Simulation summary

The (001) surface of Pd<sub>5</sub>Ge<sub>3</sub> (space group C2/c) was studied in r2SCAN, where its E<sub>surf</sub> equals 1.1 J/m^2.
Within r2SCAN, the (111) surface of Ti4NiGa10Ge (space group I4/mmm) (no spin) is found to have an E<sub>surf</sub> of 0.8 J/m^2.